Calculated properties

orthorhombic TaURbO6 (space group Imma, #74) by r²SCAN -> energy spacing of the two uppermost valence bands 0.00 eV
tetragonal ZrErSb (space group I4/mmm, #139) by r²SCAN -> volume 25 Å3/atom